| Crystal | Space group | System | Functional | Remark | Result |
|---|---|---|---|---|---|
| CrBr2 | P42/mnm | (001) surface, 3.7 Å film | HISS | - | ionization potential 7.40 eV |
| (001)-oriented Mo₃W₂Nb₂ surface | C2/m, no. 12 | 21.1 Å thick film | DFT-r2SCAN | - | electronic density of states near the Fermi level (within about 0.2 eV) 0.591 states/eV per atom |
| SnTi₂O₆ | P3̄1m, no. 162 | - | DFT (LDA) | - | conduction-band effective mass 0.76 m_e |
| Bi₂Hf | P4/nmm, no. 129 | - | HSE12s+SOC | doubtful | electronic density of states near the Fermi level (within about 0.4 eV) 0.319 states/eV per atom |
| 1T-VSe₂ | - | Si_Se, 1-in-18 replacement | BEEF-vdW | - | electronic density of states near the Fermi level (within about 0.4 eV) 0.679 states/eV per atom; electron spin polarization in an energy window around EF 15.88 %; total spin moment per cell 5.578 μB; highest spin magnetic moment among all atomic sites 1.098 μB |
| (100)-oriented Ni₃La₂Si₂ surface | C2/m, no. 12 | 9.5 Å thick film | DFT (LDA) | - | electronic density of states near the Fermi level (within about 0.2 eV) 0.693 states/eV per atom |
| LaAgCuGe2 | I-4m2 | (100) surface, 8.5 Å film | DFT-PBEsol | - | vacuum work function 3.71 eV |
| (101̄1)-oriented Ca₂BaP₂ surface | P3̄m1, no. 164 | 14.5 Å thick film | DFT-HSE06 | - | calculated electronic band gap 2.16 eV |